First-principles data

At the MACE-MPA-0 (machine-learned potential) level, Nb5RuSiGe (P-4m2, no. 115) (m/n superlattice, m = 2, n = 2) shows a G_VRH of 78.96 GPa, an aggregate Young's modulus Y (VRH) of 209.8 GPa, a C11 of 343.2 GPa, a C12 of 123.8 GPa, a C13 of 130.7 GPa and a C33 of 381.7 GPa.
According to SevenNet-0 (machine-learned potential), Ba4CuAuAs2 (P4/mmm) (1 + 1 superlattice) has a G_VRH of 10.55 GPa, an aggregate Young's modulus Y (VRH) of 28.23 GPa, a Voigt-Reuss-Hill Poisson ratio ν_VRH of 0.338, a polycrystalline longitudinal sound velocity of 2.649 km s⁻¹, a vt (polycrystal) of 1.311 km s⁻¹ and a ΘD (elastic) of 137.3 K.